Calculations on a neutral Mg monovacancy (V_Mg) in Mg1 Te3 Zn2 (Pmm2, orthorhombic) (24 atoms per supercell, pure elements as reference) with MACE-MPA-0 (machine-learned potential) yield a formation energy of 2.77 eV.
With DFT (LDA), we obtain for a Pb dopant on an Al site (Pb_Al) in ordered Ga0.25Al0.75N (P-43m, cubic) (1 out of 12) (remark: doubtful: it includes the strain energy of another functional's geometry) a substitution energy of 6.82 eV.
Calculations on the (10-10) surface of AuCuSn2 (P-3m1) (3.7 Å film) with PET-OMat-S (machine-learned potential) yield a surface energy of 0.55 J/m2.
With DFT-PBEsol, we obtain for the (100) facet of Ge1 Hg1 Se2 (Pmn2_1, orthorhombic) (9.8 Å thick film) a surface energy of 0.41 J/m2.
With DFT-PBEsol, we obtain for the (10-11) facet of Al1 Au4 (R-3m, rhombohedral) (7.7 Å thick film) (remark: doubtful) a density of states within about 0.2 eV of the Fermi level of 0.302 states/eV per atom.
With DFT-PBE, we obtain for a neutral Se-on-Te antisite in HgCdSeTe (R3m) (28-atom cell, from the pure elements) a formation energy of -0.19 eV.
With PET-OMat-S (machine-learned potential), we obtain for neutral Bi on the Sn site (Bi_Sn) in Bi1 Sb1 Sn1 Te4 (R3m, rhombohedral) (28 atoms per supercell, pure elements as reference) (remark: doubtful: it includes the strain energy of another functional's geometry) a formation energy of 0.52 eV.
With DFT (LDA), we obtain for a neutral Al vacancy in InAlS3 (P63/mmc) (30-atom cell) a mean outward shift of the defect site's first shell of neighbours of -0.029 Å and a largest shift of a host atom of 0.051 Å.
With optB88-vdW, we obtain for Ti substituting for Bi (site 1 of 2) in Bi2GaAlO6 (R3) (1 in 8) a calculated widest gap near the Fermi level of 2.537 eV and a calculated gap between filled and empty levels of 0.273 eV.
With DFT (LDA), we obtain for Cd6 S1 Se1 Te4 (P3, trigonal) a volume of 30.0 Å³/atom.
Calculations on Ga2 N1 P1 (Pmn2_1, orthorhombic) with HSEsol yield a calculated band gap of 0.26 eV.
Calculations on Ge1 N1 Na1 (P6_3mc, hexagonal) with DFT-PBE yield a volume of 14.6 Å³/atom.
Calculations on a Sn dopant on an Al site (Sn_Al) (site 5 of 5) in Al5 In1 N6 (Cm, monoclinic) (1 out of 15) with DFT-PBE yield a substitution energy of 4.76 eV.
Calculations on the (11-20) surface of hexagonal La2O3 (P-3m1) (9.8 Å film) with HSE06@PBE yield a calculated smallest direct gap of 4.055 eV. As measured, La2O3 (C-form, Ia-3) has an optical gap of 5.6 eV (film, onset of strong absorption, UV absorption edge).
With PET-OMat-S (machine-learned potential), we obtain for a neutral Ge monovacancy (V_Ge) in ordered Pt2Si0.5Ge0.5 (Cmmm, orthorhombic) (24 atoms per supercell, pure elements as reference) a formation energy of 1.83 eV.
With PET-OMat-S (machine-learned potential), we obtain for the (0001) facet of trigonal Te (P3_121, trigonal) (9.9 Å thick film) a surface energy of 0.32 J/m2.